Simulation summary

Task: estimate the r²SCAN+rVV10 result for a substrate-free ZrO<sub>2</sub> film 5 cation layers thick, cut parallel to the (100) plane of the non-polar Pbcn crystal (indices in the a, b, c = 5.0, 5.6, 5.2 Å setting, adsorbate-free) (remark: this method missed its lab check; the Pbcn crystal isn't quite a minimum; it may have no barrier to the lower form; only metastable).
Answer: percentage change from bulk in the separation of cation layers 1 and 2 (labelled from the surface inwards, mean of upper and lower faces) -10.4 % and percentage change from bulk in the separation of cation layers 2 and 3 (labelled from the surface inwards, mean of upper and lower faces) 2.9 %

Task: estimate the r²SCAN+rVV10 result for a freestanding (111)-oriented film of cubic HfO<sub>2</sub> (P-43m, 2 cation layers thick) (clean surface) (remark: this method missed its lab check; the film left that phase as it relaxed, and what it became depends on the search).
Answer: percentage change from bulk in the separation of cation layers 1 and 2 (labelled from the surface inwards, mean of upper and lower faces) -3.7 %